DFT results

Formula; Space group; Method; Wavenumber of the lowest-lying optical phonon at the Brillouin zone centre (negative if imaginary) [cm-1]; Mean high-frequency relative permittivity; Direction-averaged n(0)
indium orthotantalate (InTaO4); C2/m; r²SCAN+D3(BJ); 69.09; 3.915; 1.979